Simulation summary

Compound, Space group, Functional, Calculated band gap [eV]
MgCr2O7, Pa-3, HSE06, 3.8
SrN2 (strontium diazenide), "I4/mmm, #139", HSE06, 0.9